1. RbCdIrIBr3Cl2 [P1]: HSE06 volume 34.5 Å³/atom